Simulation summary

Within r2SCAN+rVV10, a parallel bilayer of CdI2-type ZnBr2 on SnS2 in AbC BcA stacking (sites lettered from the bottom, anions in capitals, strained to a common lattice) (remark: not checked against measurements) is found to have a ΔE relative to AbC AbC stacking of 2.87 meV per unit cell, a van der Waals gap (distance between facing atomic planes) of 3.221 angstrom, a dipole potential step (upper vacuum relative to lower vacuum) of 81.5 mV, an interlayer shear mode frequency in the rigid-layer approximation of 14.7 cm-1, a wavenumber of the rigid-layer breathing mode of 30.2 cm-1 and an electron transfer between the layers (positive when the upper layer gains electrons) of -2.47 ×10¹² cm⁻².
SnS₂ under PtSSe (S-Pt-Se from the bottom), AbC CaB-stacked bilayer (site order bottom to top, uppercase = anion, coherently strained layers) was studied in r2SCAN+rVV10 (remark: not checked against measurements), where its ΔE relative to AbC AbC stacking equals 88.86 meV per unit cell, its van der Waals gap (distance between facing atomic planes) equals 3.719 angstrom and its dipole potential step (upper vacuum relative to lower vacuum) equals 670.9 mV.
Within r2SCAN+rVV10, a bilayer of HfSSe (S-Hf-Se from the bottom) with its upper layer shifted 1/6 of the cell's long diagonal from AbC CaB stacking (sites lettered from the bottom, anions in capitals, AbC AbC is at 1/3) (remark: not checked against measurements) is found to have a ΔE relative to AbC AbC stacking of 48.89 meV per unit cell, a van der Waals gap (distance between facing atomic planes) of 3.429 angstrom and a dipole potential step (upper vacuum relative to lower vacuum) of -103.9 mV.
Within r2SCAN+rVV10, CdCl₂ stacked parallel on SnSe₂ at the halfway registry between AbC AbC and AbC BcA (site order bottom to top, uppercase = anion, coherently strained layers) (remark: not checked against measurements) is found to have a ΔE relative to AbC AbC stacking of 13.38 meV per unit cell, a van der Waals gap (distance between facing atomic planes) of 3.252 angstrom and a dipole potential step (upper vacuum relative to lower vacuum) of 57.6 mV.
a parallel bilayer of CdCl2 on ZrSe2 with its upper layer shifted 5/12 of the cell's long diagonal from AbC CaB stacking (lateral sites named A, B, C from below, anions in upper case, cations in lower case, layers strained to a common in-plane lattice, AbC AbC at 1/3) was studied in r2SCAN+rVV10 (remark: not checked against measurements), where its ΔE relative to AbC AbC stacking equals 9.01 meV per unit cell, its van der Waals gap (distance between facing atomic planes) equals 3.146 angstrom and its dipole potential step (upper vacuum relative to lower vacuum) equals 65.2 mV.
Within optB86b-vdW, PtSe₂ under PtSSe (Se-Pt-S from the bottom), AbC CaB-stacked bilayer (site order bottom to top, uppercase = anion, coherently strained layers) (remark: not checked against measurements; sensitive to the choice of valence shells) is found to have a ΔE relative to AbC AbC stacking of 113.72 meV per unit cell and a van der Waals gap (distance between facing atomic planes) of 3.709 angstrom.
Within DFT-LDA, a bilayer of PtSSe (Se-Pt-S from the bottom) on PtSSe (S-Pt-Se from the bottom) in AbC BcA stacking (stacking listed bottom to top, anions in uppercase) (remark: not checked against measurements) is found to have a ΔE relative to AbC AbC stacking of 38.29 meV per unit cell, a van der Waals gap (distance between facing atomic planes) of 3.007 angstrom, an interlayer shear mode frequency in the rigid-layer approximation of 13.4 cm-1 and a wavenumber of the rigid-layer breathing mode of 28.5 cm-1.
Within DFT-LDA, a bilayer of SnSSe (Se-Sn-S from the bottom) on SnSSe (S-Sn-Se from the bottom) in AbC BcA stacking (stacking listed bottom to top, anions in uppercase) (remark: not checked against measurements) is found to have a ΔE relative to AbC AbC stacking of 30.91 meV per unit cell, a van der Waals gap (distance between facing atomic planes) of 3.006 angstrom, an interlayer shear mode frequency in the rigid-layer approximation of 14.7 cm-1 and a wavenumber of the rigid-layer breathing mode of 28.8 cm-1.
Within optB86b-vdW, a parallel bilayer of CdI₂-type ZnBr₂ on ZrSe₂ in AbC BcA stacking (site order bottom to top, uppercase = anion, coherently strained layers) (remark: not checked against measurements; sensitive to the choice of valence shells) is found to have a ΔE relative to AbC AbC stacking of 13.10 meV per unit cell and a van der Waals gap (distance between facing atomic planes) of 3.214 angstrom.
Within optB86b-vdW, a parallel bilayer of CaI2 midway between AbC AbC and AbC BcA stacking (sites lettered from the bottom, anions in capitals) (remark: not checked against measurements; sensitive to the choice of valence shells) is found to have a ΔE relative to AbC AbC stacking of 19.75 meV per unit cell and a van der Waals gap (distance between facing atomic planes) of 3.566 angstrom.
a parallel bilayer of MgCl2 on SnS2 with its upper layer shifted 1/6 of the cell's long diagonal from AbC CaB stacking (lateral sites named A, B, C from below, anions in upper case, cations in lower case, layers strained to a common in-plane lattice, AbC AbC at 1/3) was studied in r2SCAN+rVV10 (remark: not checked against measurements), where its ΔE relative to AbC AbC stacking equals 33.37 meV per unit cell, its van der Waals gap (distance between facing atomic planes) equals 3.489 angstrom and its dipole potential step (upper vacuum relative to lower vacuum) equals 53.6 mV.
a parallel bilayer of MgBr2 midway between AbC AbC and AbC BcA stacking (stacking listed bottom to top, anions in uppercase) was studied in r2SCAN+rVV10 (remark: not checked against measurements), where its ΔE relative to AbC AbC stacking equals 11.22 meV per unit cell and its van der Waals gap (distance between facing atomic planes) equals 3.413 angstrom.